Computed values

bare Cu(111) slab, reaction [C4H9S]* + HfCp(OMe)3 → OMe* + [C4H9S]Hf(C5H5)(OMe)2 (HfCp(OMe)3 = (cyclopentadienyl)trimethoxohafnium) at a full inhibitor layer of butanethiol (bound by BuSH → C4H9S* + ½ H2; 6.1 per nm²), less one molecule per cell,, slab cell with a surface area of 1.48 nm²; rev-vdW-DF2//r2SCAN+rVV10 (remark: not checked against measurements; from a constrained structure, not a true saddle); transition-state level, with the zero of energy at the separated reactants: 2.83 eV; activation barrier from the adsorbed state: 3.50 eV